W3Mo2GeSi9 in Fmm2, neutral Ge-on-W antisite (next to 3 Ge and 7 Si), 45-atom cell; HSE06; density of states within about 0.4 eV of the Fermi level 0.153 states/eV per atom